When BGa$_2$InP$_4$ [R3m] is calculated with DFT (PBEsol) (remark: without LO-TO splitting), the highest-frequency Γ mode without LO–TO splitting is 708 cm-1.
When As$_2$BiSb [R3m] (+1% [1$\bar{1}$00] uniaxial strain) is calculated with rVV10 (remark: without LO-TO splitting), the highest-frequency Γ mode without LO–TO splitting is 199 cm-1.
We ran DFT (PBEsol) on TiSi2-type Al$_2$Ru (remark: without LO-TO splitting) and found that its highest-frequency Γ mode without LO–TO splitting is 470 cm-1.
We ran MACE-MPA-0 (machine-learned potential) on AlGa$_2$N$_2$P [Imm2] (remark: without LO-TO splitting) and found that its highest-frequency Γ mode without LO–TO splitting is 536 cm-1.